Calculated properties

Ba$_{3}$EuBr$_{8}$ (space group I4/mmm) by r2SCAN+rVV10 shifted to the HSE06 gap → refractive index at long wavelengths 1.73, electronic permittivity 3.00, refractive index at 589 nm 1.76, birefringence at long wavelengths 0.000, birefringence at 589 nm 0.000, Abbe number 44
K$_{3}$PbMn$_{2}$F$_{9}$ (space group P-3m1) by r2SCAN+U shifted to the HSE06 gap → refractive index at long wavelengths 1.53, electronic permittivity 2.34, refractive index at 589 nm 1.55, birefringence at long wavelengths 0.014, birefringence at 589 nm 0.012, Abbe number 37
CsMnTiS$_{3}$ (space group P-1) by r2SCAN shifted to the HSE06 gap → refractive index at long wavelengths 2.47, electronic permittivity 6.10, refractive index at 589 nm 2.77, birefringence at long wavelengths 0.471, birefringence at 589 nm 1.036, onset of direct absorption at 1 per μm 1.92 eV
Na$_{4}$CdP$_{2}$ (space group R-3m) by r2SCAN+rVV10 shifted to the HSE06 gap → refractive index at long wavelengths 2.41, electronic permittivity 5.82, refractive index at 589 nm 2.88, birefringence at long wavelengths 0.617, birefringence at 589 nm 0.915, onset of direct absorption at 1 per μm 2.00 eV